Simulation summary

According to r²SCANh, Mn2Mo3O8 (P63mc) has a formation energy of -2.13 eV/atom.